Computed values

We ran ωB97M-V//ωB97X-D3(BJ) on gaseous ZrF3(NMe2) (name: (dimethylamido)trifluorozirconium) and found that its weight of N-centered 2p orbitals in the vertical-ionization hole orbital is 65 %, its weight of H-centered 1s orbitals in the vertical-ionization hole orbital is 17 %, its weight of Zr-centered 4d orbitals in the vertical-ionization hole orbital is 9 %, its weight of C-centered 2p orbitals in the vertical-ionization hole orbital is 4 % and its r.m.s. radius of the orbital that loses an electron on vertical ionisation is 1.6 Å.